Sr3BrCl5 (C2/m) was studied in r2SCAN+rVV10, where its electron effective mass m_e* at 2° to [101] equals 0.40 mₑ, its electron effective mass m_e* at 15° to [10−1] equals 0.49 mₑ and its electron effective mass along the b axis equals 0.50 mₑ.

Within r2SCAN+rVV10, C8H23AgN2O5 (P-1) is found to have an effective mass of electrons at an angle of 6° to the crystallographic a axis of 1.6 mₑ, an effective mass of electrons at an angle of 16° to the crystallographic b axis of 4.9 mₑ and an electron effective mass perpendicular to the ab plane of 40 mₑ.

GdYO2Se (P3m1) was studied in DFT (r2SCAN), where its in-plane electron effective mass m*_ab equals 0.82 mₑ and its electron effective mass along c equals 0.96 mₑ.

Within r2SCAN+rVV10, Cs5CuBi2 (R-3m) is found to have an in-plane electron effective mass m*_ab of 0.21 mₑ and an electron effective mass along c of 0.19 mₑ.

Within DFT (r2SCAN), Mg2ZnAs2 (Ibam) is found to have an electron effective mass along c of 0.21 mₑ, an effective electron mass in the a direction of 0.26 mₑ and an electron effective mass along the b axis of 0.41 mₑ.

Within r2SCAN+U, K2CrO3 (C2/c) is found to have an effective electron mass at 2° to the c direction of 3.8 mₑ and an electron effective mass along the b axis of 11 mₑ.

CsAlMo2O8 (P-3m1) was studied in DFT (r2SCAN), where its in-plane electron effective mass m*_ab equals 5.3 mₑ and its electron effective mass along c equals 4.8 mₑ.

TlBrF (Pm) was studied in r2SCAN+rVV10, where its electron effective mass along the b axis equals 0.59 mₑ, its effective electron mass at 16° to the ab-plane normal equals 1.0 mₑ and its effective mass of electrons at an angle of 16° to the crystallographic a axis equals 4.7 mₑ.

Within r2SCAN+U, Rb2PbCoO4 (I-4) is found to have an in-plane electron effective mass m*_ab of 0.45 mₑ and an electron effective mass along c of 0.25 mₑ.

K2WBr4Cl2 (C2/m) was studied in r2SCAN+U+rVV10, where its effective electron mass at 21° to the ab-plane normal equals 3.4 mₑ, its electron effective mass along the b axis equals 6.0 mₑ and its electron effective mass m_e* at 2° to [10−1] equals 8.1 mₑ.

alpha-BaZn2As2 was studied in DFT (r2SCAN), where its electron effective mass along the b axis equals 0.16 mₑ, its effective electron mass in the a direction equals 0.76 mₑ and its electron effective mass along c equals 0.98 mₑ.

Ag2UO2(PO4)2 (C2/m) was studied in DFT (r2SCAN), where its electron effective mass along the b axis equals 2.5 mₑ and its electron effective mass along c equals 3.9 mₑ.

Tl2TiI4Cl2 (C2/m) was studied in r2SCAN+rVV10, where its electron effective mass along the b axis equals 0.92 mₑ, its electron effective mass m_e* at 17° to [101] equals 1.5 mₑ and its electron effective mass m_e* at 20° to [10−1] equals 4.3 mₑ.

Within DFT (r2SCAN), LiAgInF6 (P42nm) is found to have an in-plane electron effective mass m*_ab of 25 mₑ.

Tl2Ga2Sb2O7 (P-3m1) was studied in DFT (r2SCAN), where its in-plane electron effective mass m*_ab equals 0.59 mₑ and its electron effective mass along c equals 0.64 mₑ.

GaTeI (Pmn21) was studied in r2SCAN+rVV10, where its effective electron mass in the a direction equals 0.21 mₑ, its electron effective mass along c equals 0.49 mₑ and its electron effective mass along the b axis equals 0.68 mₑ.